DFT results

Calculations on a single Ir adatom on Mg(0001) with r2SCAN+rVV10 yield a closest Mg separation at the diffusion saddle point (lowest-barrier hop) of 2.38 Å, a z_TS − z_top(clean) for the lowest-barrier hop of 1.21 Å and a magnitude of the adatom's Hirshfeld spin moment at the transition state of the lowest-barrier hop of 0.00 μB.